1. rhombohedral Sr3Pd7Pt2 in R-3m, #166: DFT-r2SCAN free-carrier plasma frequency 2.54 eV, r.m.s. Fermi speed 2.23 ×10⁵ m/s, figure of merit ρ_0λ 22.0 ×10⁻¹⁶ Ω m², lowest Drude plasma frequency 2.43 eV, maximum plasma frequency 2.60 eV, resistivity–mean free path product along the best axis 21.2 ×10⁻¹⁶ Ω m²
2. monoclinic YSiSe3 in P2_1/c, #14: DFT-r2SCAN m_e* (17° from [100]) 1.0 m_0, electron effective mass at 17° from the normal to the ab plane 2.9 m_0, effective electron mass in the b direction 3.5 m_0
3. Tl3Cd2MnF9 in P-3m1: r2SCAN+U VB1–VB2 splitting in the spin channel of the VBM 0.09 eV
4. orthorhombic CsGeH3 in Pnma, #62: DFT-r2SCAN electron effective mass for density of states calculations 0.90 m_0, effective conduction band density of states (300 K) 2.1e+19 cm^-3, energy of the next conduction band above the lowest one 0.00 eV, hole mass 1.3 m_0, effective hole mass for density of states calculations 1.3 m_0, N_V (300 K) 3.8e+19 cm^-3
5. AgTe2Se3 in Immm: r2SCAN+rVV10 average atomic basin volume of silver from Bader analysis 18.1 Å3, average atomic basin volume of tellurium from Bader analysis 28.7 Å3, average atomic basin volume of selenium from Bader analysis 24.5 Å3
6. ZnNi2IrO6 in R3: DFT-r2SCAN ⟨μ_spin(Ir)⟩ including induced moments 2.06 μ_B
7. MgSb2 in Immm: r2SCAN+rVV10 C44 25.1 GPa, C55 20.5 GPa, C66 36.1 GPa
8. monoclinic PbMo3(BO3)4 in C2, #5: r2SCAN+U mean atomic volume 11 A^3/atom
9. tetragonal HgAl2Po4 in I-4, #82: r2SCAN+rVV10 electron effective mass m* 0.07 m_0
10. tetragonal Ca2Ni3CuAs4 in P-4m2, #115: DFT-r2SCAN (remark: metallic, and in good metals electrons carry most of the heat) B/G 2.39, speed of longitudinal sound waves 5.11 km s⁻¹, speed of sound (transverse waves) 2.65 km s⁻¹, average sound speed v_avg 2.96 km s⁻¹, Debye temperature 346 K, minimum lattice thermal conductivity 0.89 W/mK
11. hexagonal Sc3RhPt2Ga3 in P-62m, #189: DFT-r2SCAN absorption cross section per particle volume (C_abs/V) for a small sphere immersed in water, 400 to 700 nm 13 μm²/μm³, absorption cross section per particle volume (C_abs/V) for a small sphere immersed in water, 700 to 1350 nm 6.3 μm²/μm³
12. cubic BaPdIn in P2_13, #198: DFT-r2SCAN minimum Pd–In interatomic distance 2.64 Å, minimum Ba–Pd interatomic distance 3.24 Å